We ran DFT-HSE06 on Sn on Si's site in Si2N2O (Cmc21) (charge -1, spin 1/2, about C1 symmetry, nucleus: N with 2 Si at 1.66 Å and 1 Sn at 2.07 Å, 2.07 Å from the atom with the most spin) (remark: this charge is never the stable one) and found that its ¹⁴N isotropic hyperfine coupling constant is 54.1 MHz, its dipolar hyperfine coupling T of ¹⁴N (A∥ = A_iso + 2T) is 7.56 MHz, its CQ(¹⁴N) is -1.80 MHz, its nuclear quadrupole coupling asymmetry η is 0.08, its atomic spin population (Voronoi partitioning) is 0.157 electrons and its spin-up minus spin-down s occupation in the atom's PAW sphere is 0.019 electrons.

We ran rev-vdW-DF2 on a parallel bilayer of GaSe-type AlTe on InSe in AbbA CaaC stacking (sites lettered from the bottom, anions in capitals, strained to a common lattice) (remark: not checked against measurements; sensitive to the choice of valence shells) and found that its E − E(AbbA BccB) is 0.97 meV per unit cell and its interlayer separation measured between the facing planes of atoms is 3.222 Å.

We ran optB88-vdW//rev-vdW-DF2 on Cl atom transfer from adsorbed TaCl2 to the Al-terminated Al3Ta(110) surface, leaving TaCl* (remark: the same calculation in rev-vdW-DF2 missed its lab check) and found that its energy barrier for the surface reaction from the adsorbed initial state is 0.64 eV.

We ran r²SCAN + Boltzmann transport with a constant mean free path on Ni12CaB6 (R-3m) (geometry optimized at the r²SCAN level) (remark: this method missed its lab check; the bands' parts of the mean Hall coefficient nearly cancel, so unequal scattering could change even its sign) and found that its ordinary Hall coefficient for B ∥ a and ωcτ ≪ 1 at 295 K (RH < 0 for electrons) is -0.974 ×10⁻¹⁰ m³/C, its ordinary weak-field Hall coefficient at 295 K with the field along the c axis (negative for electron-like carriers) is 0.339 ×10⁻¹⁰ m³/C and its ordinary ⟨RH⟩ (295 K, B → 0, orientation average) is -0.536 ×10⁻¹⁰ m³/C.